DFT results

amorphous InGaZnO₄ cooled from the melt at 270 K/ps, O atom (bonded to 1 In, 1 Ga and 1 Zn; 3.95 Å from the defect) at an O vacancy (charge +2; the missing O was bonded to 2 In and 2 Zn; nearest metals In at 2.2 Å, In at 2.4 Å, Zn at 2.7 Å, Zn at 2.9 Å and Zn at 3.1 Å) by LAK on r2SCAN geometries (remark: such values missed their lab check; a learned potential made the glass) -> electric quadrupole coupling constant C_Q of the O-17 nucleus 4.07 MHz